Computed values

Calculations on B2AsSb (space group R3m, no. 160) (uniaxially strained by +1% along [0001]) with GGA-PBEsol yield an elastic strain energy of 1.301 meV atom⁻¹ and an applied uniaxial stress (σ > 0 for tension) of 2.790 GPa. Calculations on LiAg7 (space group Fm-3m, no. 225) (uniaxially strained by -0.8% along [110]) with GFN1-xTB (tight binding) yield an elastic strain energy of 0.195 meV atom⁻¹ and an applied uniaxial stress (σ > 0 for tension) of -0.502 GPa. With SevenNet-0 (machine-learned potential), we obtain for a sheet of BiInSe3 (+1.2% uniaxial strain in its plane, at right angles to a shortest lattice vector) an elastic strain energy of 0.618 meV atom⁻¹ and a 2D uniaxial stress σ (positive in tension) of 0.550 N/m. Calculations on BiMnO3 (space group R3m) (-3% biaxial strain in the (11-20) plane) with GGA-PBE (remark: doubtful) yield an elastic strain energy of 14.18 meV atom⁻¹. Calculations on MgZnW2O8 (space group P2, no. 3) (uniaxially strained by -1.2% along [001]) with PET-OMAD-S+D3(BJ) (machine-learned potential) yield an elastic strain energy of 1.002 meV atom⁻¹ and an applied uniaxial stress (σ > 0 for tension) of -2.515 GPa. With SevenNet-0 (machine-learned potential), we obtain for Sc3InN4 (space group Cmmm, no. 65) (uniaxially strained by -2% along [001]) an elastic strain energy of 3.905 meV atom⁻¹ and an applied uniaxial stress (σ > 0 for tension) of -5.345 GPa. With PET-MAD-S 1.6 (machine-learned potential), we obtain for ScInAl4N6 (space group Cm, no. 8) (biaxially strained by -1.5% in the (010) plane) an elastic strain energy of 5.281 meV atom⁻¹ and an average in-plane normal stress (+ tensile, − compressive) of -4.767 GPa. Calculations on Hf3Nb4 (space group Fmm2, no. 42) (uniaxially strained by -1% along [010]) with PET-OMat-S (machine-learned potential) yield an elastic strain energy of 0.529 meV atom⁻¹ and an applied uniaxial stress (σ > 0 for tension) of -0.833 GPa. Calculations on MgZnO2 (space group Cm, no. 8) (uniaxially strained by +1.2% along [010]) with rigid-ion Morse (force field) yield an elastic strain energy of 0.458 meV atom⁻¹ and an applied uniaxial stress (σ > 0 for tension) of 0.999 GPa. Calculations on Ge3Si (space group R3m, no. 160) (+2.4% (11-20) biaxial strain, out-of-plane dimension fixed) with GGA-PBE yield an elastic strain energy of 13.17 meV atom⁻¹ and an average in-plane normal stress (+ tensile, − compressive) of 3.605 GPa. With GGA-PBE, we obtain for TaNbO5 (space group P21/m, no. 11) (+3% (001) biaxial strain, out-of-plane dimension fixed) an elastic strain energy of 37.71 meV atom⁻¹ and an average in-plane normal stress (+ tensile, − compressive) of 13.72 GPa. Calculations on rutile TiO2 (space group P42/mnm, no. 136) (uniaxially strained by +1.5% along [001]) with HSE (remark: doubtful: it includes the strain energy of another functional's geometry) yield an elastic strain energy of 2.057 meV atom⁻¹. With GFN1-xTB (tight binding), we obtain for Bi4TeSe3 (space group R-3m, no. 166) (+2% (0001) biaxial strain, out-of-plane dimension fixed) an elastic strain energy of 19.47 meV atom⁻¹ and an average in-plane normal stress (+ tensile, − compressive) of 5.719 GPa. Calculations on PbTeO3 (space group P21/m, no. 11) (uniaxially strained by +2% along [010], zero transverse strain) with SevenNet-0 (machine-learned potential) yield an elastic strain energy of 1.770 meV atom⁻¹ and an applied uniaxial stress (σ > 0 for tension) of 1.535 GPa. With PET-OMAD-S (machine-learned potential), we obtain for WMoB4 (space group R-3m, no. 166) (biaxially strained by -0.75% in the (10-10) plane) an elastic strain energy of 2.270 meV atom⁻¹ and an average in-plane normal stress (+ tensile, − compressive) of -5.324 GPa. Calculations on TaNb2CN2 (space group P3m1, no. 156) (+1.5% (0001) biaxial strain, out-of-plane dimension fixed) with MACE-MPA-0 (machine-learned potential) yield an elastic strain energy of 11.95 meV atom⁻¹ and an average in-plane normal stress (+ tensile, − compressive) of 10.94 GPa. With MACE-MPA-0+D3(BJ) (machine-learned potential), we obtain for 1T-HfS2 (space group P-3m1) (+2% uniaxial strain along [1-100]) an elastic strain energy of 3.770 meV atom⁻¹ and an applied uniaxial stress (σ > 0 for tension) of 2.780 GPa. Calculations on Mg4ZnO5 (space group I4/m, no. 87) (biaxially strained by -1% in the (001) plane) with PET-OMAD-S (machine-learned potential) yield an elastic strain energy of 1.916 meV atom⁻¹ and an average in-plane normal stress (+ tensile, − compressive) of -3.325 GPa. Calculations on HfTi2N3 (space group P-3m1) (-0.8% biaxial strain in the (11-20) plane) with MACE-MPA-0 (machine-learned potential) yield an elastic strain energy of 2.070 meV atom⁻¹ and an average in-plane normal stress (+ tensile, − compressive) of -4.073 GPa. Calculations on CdSiN2 (space group R3m, no. 160) (biaxially strained by +0.5% in the (0001) plane) with r²SCAN yield an elastic strain energy of 0.499 meV atom⁻¹ and an average in-plane normal stress (+ tensile, − compressive) of 1.419 GPa. Calculations on Sn3Bi2 (space group Pn-3m, no. 224) (uniaxially strained by +4.5% along [111], zero transverse strain) with GGA-PBE yield an elastic strain energy of 8.217 meV atom⁻¹ and an applied uniaxial stress (σ > 0 for tension) of 1.488 GPa. With EAM (force field), we obtain for TiTaAl6 (space group Cmmm, no. 65) (biaxially strained by -3% in the (001) plane) (remark: doubtful: it relaxed to a cell whose proportions differ from the given one's by over 8%) an elastic strain energy of 15.18 meV atom⁻¹ and an average in-plane normal stress (+ tensile, − compressive) of -4.880 GPa. With rigid-ion Morse (force field), we obtain for NiAs-type BaO (uniaxially strained by -2.4% along [1-100]) an elastic strain energy of 1.794 meV atom⁻¹ and an applied uniaxial stress (σ > 0 for tension) of -1.088 GPa. With GGA-PBE, we obtain for HfSi2O6 (space group C222) (+1.5% shear strain between [001] and [100]) an elastic strain energy of 0.236 meV atom⁻¹ and a shear component of the stress tensor of 0.291 GPa.